| formula | space group | measured | functional | result |
|---|---|---|---|---|
| hexagonal HfPd2Zn | P63/mmc, no. 194 | - | r2SCAN meta-GGA | calculated density 11.35 g/cc; nearest-neighbor distance averaged over all atoms 2.633 Å; cell parameter a 4.259 Å; cell parameter along the c axis 8.509 Å; mean Zn-site bond distance (CN = 6) 2.571 Å |
| orthorhombic AuSn | Pnma, no. 62 | AuSn (δ, NiAs type, P63/mmc): density = 11.74 g/cm³ | r2SCAN meta-GGA | calculated density 11.92 g/cc; nearest-neighbor distance averaged over all atoms 2.810 Å; cell parameter a 8.609 Å; lattice parameter b 3.656 Å; cell parameter along the c axis 5.589 Å; mean Sn-site bond distance (CN = 8) 3.081 Å |